| Formula | Symmetry | Theory | Remark | Highest-frequency Γ mode without LO–TO splitting [cm⁻¹] |
|---|---|---|---|---|
| SbGaN2 | R-3m | r2SCAN | without LO-TO splitting | 470 |